Computed values

CHOH on the (100) surface of iridium
functional: rev-vdW-DF2
shortest bond from adsorbate C to surface Ir: 2.11 Å
C-H bond length within the adsorbate: 1.10 Å
C-O bond length within the adsorbate: 1.35 Å
O-H bond length within the adsorbate: 0.99 Å